compound & case & functional & remark & reverse barrier [eV] \\
\hline
bare AlN(10$\bar{1}$0) surface & reaction Ga(CH3)3(g) → Ga(CH3)2* + CH3* (dissociative adsorption; Ga(CH3)2 goes to the N atom and CH3 to the Al atom) at two top atoms that face each other across a trough (bare Al and bare N), 1.23 nm² supercell & r2SCAN+rVV10 & this method missed its lab check on barriers; a higher saddle may lie on the way; the saddle covers only a later part of the step; the saddle covers only part of the step; the saddle may be that of another motion & 0.50 \\